## gas-phase reaction SiCl2(NMe2)2 → SiCl2(NMe2) + NMe2
a collision-limit estimate on PBE0-D3(BJ) results
remark: not checked against measurements
log10 of an upper bound on the high-pressure rate constant in s⁻¹ (200 °C): -22.2
log10 of an upper bound on the high-pressure rate constant in s⁻¹ (300 °C): -14.8
log10 of an upper bound on the high-pressure rate constant in s⁻¹ (400 °C): -9.6

## gas-phase reaction InMe2(nBu) → InMe2 + nBu
a collision-limit estimate on r²SCAN-D4//PBE0-D3(BJ) results
remark: not checked against measurements
log10 of an upper bound on the high-pressure rate constant in s⁻¹ (200 °C): -4.8
log10 of an upper bound on the high-pressure rate constant in s⁻¹ (300 °C): -0.5
log10 of an upper bound on the high-pressure rate constant in s⁻¹ (400 °C): 2.5

## gas-phase reaction [InMe2Cl]2 → 2 InMe2Cl
a collision-limit estimate on r²SCAN-D4//PBE0-D3(BJ) results
remark: not checked against measurements
log10 of an upper bound on the high-pressure rate constant in s⁻¹ (200 °C): 3.1
log10 of an upper bound on the high-pressure rate constant in s⁻¹ (300 °C): 5.8
log10 of an upper bound on the high-pressure rate constant in s⁻¹ (400 °C): 7.6

## gas-phase reaction AgCl(py) → AgCl + pyridine, py: pyridine
a collision-limit estimate on PBE0-D3(BJ) results
remark: not checked against measurements
log10 of an upper bound on the high-pressure rate constant in s⁻¹ (200 °C): 3.2
log10 of an upper bound on the high-pressure rate constant in s⁻¹ (300 °C): 5.7
log10 of an upper bound on the high-pressure rate constant in s⁻¹ (400 °C): 7.5

## the gas-phase reaction Sn(iPr)(NMe2)3 → Sn(NMe2)3 + iPr
a collision-limit estimate on ωB97M-V//PBE0-D3(BJ) results
remark: not checked against measurements
log10 of an upper bound on the high-pressure rate constant in s⁻¹ (200 °C): -5.8
log10 of an upper bound on the high-pressure rate constant in s⁻¹ (300 °C): -1.2
log10 of an upper bound on the high-pressure rate constant in s⁻¹ (400 °C): 2.0

## gas-phase reaction ScCl2Br → ScCl2 + Br
a collision-limit estimate on ωB97M-V//PBE0-D3(BJ) results
remark: not checked against measurements
log10 of an upper bound on the high-pressure rate constant in s⁻¹ (200 °C): -29.3
log10 of an upper bound on the high-pressure rate constant in s⁻¹ (300 °C): -21.3
log10 of an upper bound on the high-pressure rate constant in s⁻¹ (400 °C): -15.7

## the gas-phase reaction Rh(iPr-amd)(CO)2 → Rh(CO)2 + iPr-amd, iPr-amd: N,N'-diisopropylacetamidinato
a collision-limit estimate on ωB97M-V//PBE0-D3(BJ) results
remark: not checked against measurements; unsure, as CCSD(T) disagrees
log10 of an upper bound on the high-pressure rate constant in s⁻¹ (200 °C): -21.4
log10 of an upper bound on the high-pressure rate constant in s⁻¹ (300 °C): -13.9
log10 of an upper bound on the high-pressure rate constant in s⁻¹ (400 °C): -8.7

## gas-phase reaction ZrCp2(OEt)2 → ZrCp2(OEt) + OEt
a collision-limit estimate on r²SCAN-D4//PBE0-D3(BJ) results
remark: not checked against measurements
log10 of an upper bound on the high-pressure rate constant in s⁻¹ (200 °C): -20.3
log10 of an upper bound on the high-pressure rate constant in s⁻¹ (300 °C): -13.1
log10 of an upper bound on the high-pressure rate constant in s⁻¹ (400 °C): -8.0